Computed values

| Crystal | Case | Functional | Remark | Mean d(M–F_2c) at the surface [Å] | Mean Bader charge of 2-coordinate fluorine at the surface [e] | Mean d(M–F_3c) at the surface [Å] | Mean Bader charge of 3-coordinate fluorine at the surface [e] | Mean d(M–O_4c) at the surface [Å] | Mean Bader charge of 4-coordinate oxygen at the surface [e] |
|---|---|---|---|---|---|---|---|---|---|
| free-standing La₂O₃ (112̄0) thin film of 8 cation layers (hexagonal, P-3m1) | 2 adsorbed HF per face per 41 Å² surface unit cell, indices based on a 3.9 × 3.9 × 6.1 Å unit cell | r²SCAN+rVV10 | not checked against measurements | 2.44 | -0.83 | 2.46 | -0.81 | 2.49 | -1.39 |